DFT results

DFT-r2SCAN run on ScKO2 (I-42d, No. 122) finished: density = 2.72 g/cm³, cohesive energy = 5.56 eV/atom; vs experimental value: ScKO2 (α-NaFeO2 type, R-3m): density = 3.46 g/cm³ (powder)
r²SCAN+rVV10 run on LaGeO2N (C2/c, No. 15) finished: density = 5.51 g/cm³, energy above competing phases = 47 meV/atom, cohesive energy = 6.01 eV/atom
r²SCAN+rVV10 run on InGeTe (R-3m, No. 166) finished: density = 5.61 g/cm³, energy above competing phases = 38 meV/atom, cohesive energy = 3.32 eV/atom, states at Fermi level = 0.01 per eV per atom
DFT-r2SCAN run on bismuth orthoborate (R-3c, No. 167) finished: density = 6.82 g/cm³, energy above competing phases = 17 meV/atom, cohesive energy = 5.37 eV/atom
DFT-r2SCAN run on GaCoCe (Pnma, No. 62) finished: density = 8.31 g/cm³, energy above competing phases = 93 meV/atom, cohesive energy = 4.28 eV/atom, states at Fermi level = 0.55 per eV per atom
r²SCAN+rVV10 run on Y3DyS6 (P2_1/m, No. 11) finished: density = 4.83 g/cm³, energy above competing phases = 0 meV/atom
DFT-r2SCAN run on Ni2Cu3Al3 (R-3m) finished: density = 6.77 g/cm³, energy above competing phases = 25 meV/atom, cohesive energy = 4.38 eV/atom, states at Fermi level = 0.37 per eV per atom
DFT-r2SCAN run on LiB6C (Amm2) finished: density = 2.29 g/cm³, energy above competing phases = 78 meV/atom, cohesive energy = 5.99 eV/atom
DFT-r2SCAN run on iron diboride (Cmcm, No. 63) finished: density = 6.09 g/cm³, cohesive energy = 5.76 eV/atom, states at Fermi level = 0.247 per eV per atom
DFT-r2SCAN run on elemental silicon (P4_2/ncm, No. 138) finished: density = 2.24 g/cm³, energy above competing phases = 58 meV/atom, cohesive energy = 4.61 eV/atom; vs experimental value: Si (Fd-3m): density = 2.3 g/cm³ (298 K, rounded value), cohesive energy = 4.63 eV per atom (0 K)
r²SCAN+rVV10 run on rutile titania finished: density = 4.28 g/cm³, energy above competing phases = 9 meV/atom, cohesive energy = 6.91 eV/atom; vs experimental value: density = 4.23 g/cm³ (rutile), cohesive energy = 458 kcal/mol (rutile)
DFT-r2SCAN run on Na2Si2O5 (Aem2) finished: density = 2.38 g/cm³, energy above competing phases = 14 meV/atom, cohesive energy = 5.57 eV/atom; vs experimental value: Na2Si2O5 (monoclinic, P21/c): density = 2.6 g/cm³
r²SCAN+rVV10 run on NaCs2 (P6_3/mmc, No. 194) finished: density = 1.77 g/cm³, energy above competing phases = 61 meV/atom, cohesive energy = 0.84 eV/atom, states at Fermi level = 0.69 per eV per atom
vdW-DF-cx run on Sr8Rb2Te9 (R-3m, No. 166) finished: density = 4.68 g/cm³, energy above competing phases = 53 meV/atom
DFT-r2SCAN run on Pb3GeO5 (Pmc2_1, No. 26) finished: density = 8.74 g/cm³, energy above competing phases = 42 meV/atom, cohesive energy = 4.38 eV/atom
r²SCAN+rVV10 run on YSr2Se3 (I4/mmm, No. 139) finished: density = 5.02 g/cm³, energy above competing phases = 56 meV/atom, cohesive energy = 4.94 eV/atom, states at Fermi level = 0.29 per eV per atom
r²SCAN+U run on Mo2La5O12 (C2, No. 5) finished: density = 6.07 g/cm³, energy above competing phases = -3 meV/atom
DFT-r2SCAN run on TaTi2NaC2O2 (R-3m, No. 166) finished: density = 6.94 g/cm³, energy above competing phases = -4 meV/atom, cohesive energy = 6.74 eV/atom, states at Fermi level = 0.18 per eV per atom
DFT-r2SCAN run on L12 Ir3Ti (Pm-3m, No. 221) finished: density = 18.17 g/cm³, energy above competing phases = -109 meV/atom, cohesive energy = 7.27 eV/atom, states at Fermi level = 0.67 per eV per atom
DFT-r2SCAN run on Y3Os3Ga8 (Pm-3m) finished: density = 8.84 g/cm³, cohesive energy = 4.72 eV/atom, states at Fermi level = 0.297 per eV per atom
DFT-r2SCAN run on W7Ni3O20 (C2/m, No. 12) finished: density = 9.19 g/cm³, energy above competing phases = 85 meV/atom, cohesive energy = 6.22 eV/atom, states at Fermi level = 0.14 per eV per atom
DFT-r2SCAN run on Al4Ca7Ge6 (Amm2, No. 38) finished: density = 3.33 g/cm³, energy above competing phases = 35 meV/atom, cohesive energy = 3.67 eV/atom, states at Fermi level = 0.32 per eV per atom
DFT-r2SCAN run on Ti2CO (P4/mmm) finished: density = 5.22 g/cm³, energy above competing phases = 91 meV/atom, cohesive energy = 6.82 eV/atom, states at Fermi level = 0.44 per eV per atom
DFT-r2SCAN run on W2IrRhY2O12 (Pc, No. 7) finished: density = 8.08 g/cm³, energy above competing phases = 42 meV/atom, cohesive energy = 6.32 eV/atom